Simulation summary

Formula & Symmetry & Case & Functional & Remark & Result \\
\hline
VTiZr3Ge3 & P-31m, No. 162 & substitutional Sb impurity at the Ge site, 1 of 12 replaced & PET-OMat-S (machine-learned potential) & - & substitution energy 0.61 eV \\
Ni2Pt3Co2Fe(110) & P4mm, No. 99 & 5.7-Å-thick slab & r²SCAN & - & work function 4.98 eV \\
Bi2PtSe(11-20) & R-3m, No. 166 & 5.9-Å-thick slab & PBEsol & - & work function 4.48 eV \\
WCaSr2N4 & Pmn21, No. 31 & neutral antisite Sr on the Ca sublattice, 32-atom cell, chemical potentials of the pure elements & PBEsol & - & formation energy 0.28 eV \\
PtNa2S2(100) & Cmc21, No. 36 & 5.3-Å-thick slab & r²SCAN+rVV10 & - & surface energy 1.38 J/m2 \\
Ga4InBP6 & P3m1, No. 156 & neutral antisite Ga on the In sublattice, simulation box of 48 atoms & PBEsol & - & calculated widest gap near the Fermi level 0.324 eV; calculated gap between filled and empty levels 0.324 eV \\
IrTa & - & (101) thin film, thickness ≈ 11 Å, indexed as {210} in the underlying cubic cell, Rh substituted for the outermost Ir & PBEsol & - & density of states within about 0.2 eV of the Fermi level 0.927 states/eV per atom \\
AlY(001) & Cmcm, No. 63 & 8.8-Å-thick slab & LDA & doubtful: it includes the strain energy of another functional's geometry & surface energy 1.31 J/m2 \\
Cs2BeO2 & C2/m & (010) surface, 11.7 Å film & HSE06 & - & calculated band gap 2.85 eV \\
AlPd2Pt(101) & I4/mcm, No. 140 & 6.7-Å-thick slab & LDA & - & density of states within about 0.2 eV of the Fermi level 0.630 states/eV per atom \\
Hf2CuGe & - & (010) film, about 8 Å thick (on the ordered crystal's own axes), with Ni for the outermost Cu & r²SCAN & - & work function 3.88 eV \\
SnPbS2 & P21/c, No. 14 & two-dimensional structure, 1L & r²SCAN & - & electron affinity 2.70 eV \\
PuCl3 & - & substitutional Te impurity at the Cl site (2-fold site) in a sheet, 1 of 24 replaced & PBEsol & - & largest spin moment on one atom 4.640 μB \\
L12 Pt3Ti & - & substitutional Mn impurity at the Pt site, 1 of 24 replaced & r²SCAN & - & lattice constant a 3.918 Å; mean distance from the doped site to its 12 nearest neighbours 2.753 Å; change in volume per atom -0.260 % \\
FeTaGe(010) & Pnma, No. 62 & 7.6-Å-thick slab & r²SCAN & doubtful: it includes the strain energy of another functional's geometry & surface energy 1.94 J/m2 \\
Al2CuNi3Hf2(11-20) & P3m1, No. 156 & 4.1-Å-thick slab & r²SCAN & - & mean distance to the nearest neighbour 2.443 Å; distance between the film's outermost nuclei 2.280 Å; shortest distance between two atoms 2.391 Å \\
ZnSc3Ca3S8 & R-3m, No. 166 & neutral antisite Zn on the Sc sublattice, simulation box of 60 atoms & LDA & doubtful & density of states within about 0.4 eV of the Fermi level 0.228 states/eV per atom \\
RuTi2Si2 & - & (100) thin film, thickness ≈ 9 Å, indices referred to the ordered cell & MS1 & - & calculated band gap 0.00 eV \\
In2Sc6O & Fm-3m, No. 225 & substitutional Pb impurity at the In site, 1 of 8 replaced & r²SCAN & - & substitution energy 0.19 eV \\
Ni8CoFeMn10 & I4/m, No. 87 & - & PBEsol & - & net magnetic moment 2.16 μB/atom \\
V5Pd & C2/m & - & MEAM (force field) & doubtful: it relaxed to a cell whose proportions differ from the given one's by over 8% & lowest optical phonon at the zone centre (negative if imaginary) 152.0 cm⁻¹ \\
SbPS3 & Pmn21, No. 31 & - & TM & doubtful: it includes the strain energy of another functional's geometry & energy of mixing from Sb2S3 and P2S3 in the Pnma structure 49.40 meV/atom \\
Ga6Ta10N & P-31m, No. 162 & substitutional Cd impurity at the Ga site, 1 of 12 replaced & r²SCAN+SOC & doubtful: it includes the strain energy of another functional's geometry & substitution energy 2.37 eV \\
ZnMgSrF6 & P312, No. 149 & - & SevenNet-0 (machine-learned potential) & - & formation energy -3.24 eV/atom \\
Pd4AuSn & C2/m & - & r²SCAN+SOC & doubtful: it includes the strain energy of another functional's geometry & formation energy -0.34 eV/atom \\
Pt3TiTeSe7 & Cm & - & MACE-MPA-0 (machine-learned potential) & doubtful: it includes the strain energy of another functional's geometry & formation energy -0.49 eV/atom \\
NbWCo4 & P-3m1 & neutral H interstitial, 36-atom cell, from the pure elements & PBEsol & - & formation energy 0.09 eV \\
Bi2LuO4At & P4/mmm, No. 123 & substitutional Sn impurity at the Bi site, 1 of 8 replaced & BEEF-vdW & doubtful: it includes the strain energy of another functional's geometry & substitution energy 0.49 eV \\
AlCuNi(110) & I4mm, No. 107 & 4.1-Å-thick slab & r²SCAN & - & mean distance to the nearest neighbour 2.403 Å; distance between the film's outermost nuclei 2.300 Å; shortest distance between two atoms 2.401 Å \\
beta-Cr2N & - & substitutional W impurity at the Cr site, 1 of 18 replaced & OFR2 & - & density of states within about 0.4 eV of the Fermi level 1.060 states/eV per atom \\
LiIrBi2O6 & R3 & Te substituting for Bi (site 1 of 2), 1 in 8 & r²SCAN+rVV10+SOC & - & density of states within about 0.4 eV of the Fermi level 0.357 states/eV per atom \\
SnSr2O4 & Pbam, No. 55 & neutral Sn vacancy, simulation box of 28 atoms & GW (G₀W₀@HSE06) & - & calculated gap between filled and empty levels 2.530 eV \\